Formula, Space group, Case, Theory, Remark, Result
orthorhombic CaCr2B6, Immm, -, r2SCAN meta-GGA, -, B0 222 GPa
TaW8, I4/mmm, "neutral Ta-on-W antisite (next to 8 W), 27-atom cell, Ta-rich", DFT-LDA, doubtful: it includes the strain energy of another functional's geometry, E_f -0.5 eV